Calculations on the (10$\bar{1}$0) surface plane of K$_5$AuP$_2$ [P6$_3$/mmc] (outermost layer half a layer of K, subsurface K$_3$AuP$_2$, from the bulk band edges) with HSE06 yield an electron affinity of 0.8 eV.
Calculations on the (010) surface plane of BaB$_2$S$_4$ [Cc] (outermost layer S, subsurface Ba, from the bulk band edges) with r²SCAN yield an electron affinity of 2.7 eV.
With r²SCAN, we obtain for the (101) surface plane of Sr$_3$Cu$_2$Fe$_2$O$_5$S$_2$ [I4/mmm] (outermost layer FeO, subsurface O, from the bulk band edges) an electron affinity of 3.8 eV.
Calculations on the (100) surface of SrB4O7 [Pmn21] (ending in SrO over B, from the bulk band edges) with HSE06 yield an electron affinity of -3.4 eV.